Compound; System; Method; Remark; ΔH(298 K) of reaction [eV]
the reaction PtF6(g) + 5/2 SiH3N(CH3)2(g) → PtSi(s) + 3/2 SiF4(g) + 5/2 HN(CH3)2(g) + 5/2 H2(g); -; CCSD(T) with measured sublimation enthalpies and rev-vdW-DF2's formation energy of the solid; -; -20.48
the reaction WO2Cl2(g) + 3 CH3CH(CH3)OH(g) → W(s) + 3 CH3C(CH3)O(g) + 2 HCl(g) + 2 H2O(g); -; ωB97M(2) with measured sublimation enthalpies; the same calculation in ωB97M-V missed its lab check; 2.61
reaction Ir(acac)(CO)2(g) + B2H6(g) → Ir(s) + 3/2 C2H4(g) + 4 CO(g) + 1/2 H2(g) + 2 BH3(g); acac: acetylacetonate; CCSD(T) with measured sublimation enthalpies; -; 4.87
the reaction TaI5(g) + 3 Al(CH3)3(g) → Al3Ta(s) + 2 C2H6(g) + 5 CH3I(g); -; ωB97M-V with measured sublimation enthalpies and rev-vdW-DF2's formation energy of the solid; this method missed its lab check; 0.95
net deposition reaction Ti(C6H6)2 (g) + 1⁄2 Si2H6 (g) -> TiSi (s) + 2 C6H6 (g) + 3⁄2 H2 (g); -; CCSD(T) with measured sublimation enthalpies and rev-vdW-DF2's formation energy of the solid; -; -1.71
overall reaction WCl5(g) + (9/2) SiH3CH3(g) = WSi2(s) + (5/2) SiCl2(g) + (27/4) H2(g) + (9/2) CH3(g); -; CCSD(T) with measured sublimation enthalpies and rev-vdW-DF2's formation energy of the solid; -; 7.66
the reaction Cu(P(CH3)3)Cp(g) + 1/2 chd(g) → Cu(s) + 1/2 C6H6(g) + CpH(g) + P(CH3)3(g); chd: 1,3-cyclohexadiene; ωB97M(2) with measured sublimation enthalpies; the same calculation in ωB97M-V missed its lab check; 0.16
reaction Co(acac)2(g) + 4 SiH3Cl(g) → CoSi2(s) + 3/2 CH3CCC(CH3)O(g) + 2 SiCl2(g) + 5/2 CO(g) + 17/2 H2(g); acac: acetylacetonate; ωB97M(2) with measured sublimation enthalpies and rev-vdW-DF2's formation energy of the solid; the same calculation in ωB97M-V missed its lab check; 6.77
reaction CoCp(CO)2(g) + 1/2 CH3CH2OH(g) → Co(s) + CpH(g) + 1/2 CH3CHO(g) + 2 CO(g); -; ωB97M-V with measured sublimation enthalpies; this method missed its lab check; 0.24
reaction Ru(PhEt)(chd)(g) + 37/3 O3(g) → Ru(s) + 14 CO2(g) + 9 H2O(g); PhEt: ethylbenzene, chd: 1,3-cyclohexadiene; ωB97M-V with measured sublimation enthalpies; this method missed its lab check; -103.65
the reaction Mo(C6H6)2(g) + 2 SiH3CH3(g) → MoSi2(s) + 7 C2H2(g) + 5 H2(g); -; ωB97M(2) with measured sublimation enthalpies and rev-vdW-DF2's formation energy of the solid; the same calculation in ωB97M-V missed its lab check; 13.48
5 Ti(CH3CH(CH3)O)4 + 3 SiH3N(CH3)2 → Ti5Si3 + 20 CH3C(CH3)O + 3 CH3NCH2 + 16 H2 (Ti5Si3 solid, all other species gaseous); -; ωB97M(2) with measured sublimation enthalpies and rev-vdW-DF2's formation energy of the solid; the same calculation in ωB97M-V missed its lab check; 29.68
the reaction Ti(CH3CH(CH3)O)4(g) + 3 [Al(CH3)2Cl]2(g) → Al3Ti(s) + 3 Al(CH3)Cl2(g) + 4 CH3CHCH2(g) + 5/3 CH3CCH(g) + 4 CO(g) + 73/6 H2(g); -; ωB97M(2) with measured sublimation enthalpies and rev-vdW-DF2's formation energy of the solid; the same calculation in ωB97M-V missed its lab check; 20.17
the reaction Cu(hfac)(cod)(g) + 3/2 [AlI3]2(g) + 7/2 H2(g) → CuAl2(s) + Al(hfac)I2(g) + cod(g) + 7 HI(g); cod: 1,5-cyclooctadiene, hfac: hexafluoroacetylacetonate; ωB97M(2) with measured sublimation enthalpies and rev-vdW-DF2's formation energy of the solid; the same calculation in ωB97M-V missed its lab check; 6.24
reaction Ru(Me-amd)2(CO)2(g) + Al(CH3CH(CH2)CH3)3(g) → RuAl(s) + 3 CH3C(CH2)CH3(g) + 4/3 CH3CCH(g) + 4 HCN(g) + 2 CO(g) + 35/6 H2(g); Me-amd: N,N'-dimethylacetamidinate; ωB97M(2) with measured sublimation enthalpies and rev-vdW-DF2's formation energy of the solid; the same calculation in ωB97M-V missed its lab check; 9.84
reaction Ni(EtCp)2(g) + SiCl4(g) + H2(g) → NiSi(s) + 2 cyclo[C(CHCH3)CHCHCHCH](g) + 4 HCl(g); -; ωB97M-V with measured sublimation enthalpies and rev-vdW-DF2's formation energy of the solid; this method missed its lab check; 3.60
reaction 1/2 [Cu(Me-amd)]2(g) + 2 [AlH(CH3)2]2(g) → CuAl(s) + Al(Me-amd)(CH3)2(g) + 2 Al(CH3)3(g) + 2 H2(g); Me-amd: N,N'-dimethylacetamidinate; ωB97M(2) with measured sublimation enthalpies and rev-vdW-DF2's formation energy of the solid; the same calculation in ωB97M-V missed its lab check; -0.85
reaction MoOCl4(g) + 4/7 (CH3)2NNH2(g) → Mo(s) + 4/7 HCN(g) + 4/7 CO(g) + 2/7 N2(g) + 3/14 O2(g) + 4 HCl(g); -; CCSD(T) with measured sublimation enthalpies; -; 1.26
reaction Ni(tmeda)Cl2(g) + 3 SiH4(g) → NiSi2(s) + tmeda(g) + SiCl2(g) + 6 H2(g); tmeda: tetramethylethylenediamine; CCSD(T) with measured sublimation enthalpies and rev-vdW-DF2's formation energy of the solid; -; -0.17
reaction Pt(CH3)3Cp(g) + 23 O3(g) → Pt(s) + 8 CO2(g) + 23 O2(g) + 7 H2O(g); -; ωB97M(2) with measured sublimation enthalpies; the same calculation in ωB97M-V missed its lab check; -94.06
reaction NiCp(NO)(g) + 23/4 O2(g) → Ni(s) + 5 CO2(g) + 1/2 N2(g) + 5/2 H2O(g); -; ωB97M-V with measured sublimation enthalpies; this method missed its lab check; -28.92
reaction 5 Ni(CH2CHCH2)Cp(g) + 8 AlCl3(g) + 29/2 H2(g) → Ni5Al3(s) + 5 AlCp(g) + 5 C2H2(g) + 5 CH4(g) + 24 HCl(g); -; ωB97M-V with measured sublimation enthalpies and rev-vdW-DF2's formation energy of the solid; this method missed its lab check; 23.02
reaction 2 NiCp(NO)(g) + 3 Al(CH3)3(g) + 21/2 H2(g) → Ni2Al3(s) + 2 CpH(g) + 9 CH4(g) + 2 NH3(g) + 2 H2O(g); -; ωB97M-V with measured sublimation enthalpies and rev-vdW-DF2's formation energy of the solid; this method missed its lab check; -17.23
conversion of 3 gaseous MoI4, 13 gaseous SiCl4 and 8 gaseous H2 into solid Mo3Si, 12 gaseous SiCl3I and 16 gaseous HCl; -; ωB97M(2) with measured sublimation enthalpies and rev-vdW-DF2's formation energy of the solid; the same calculation in ωB97M-V missed its lab check; 4.91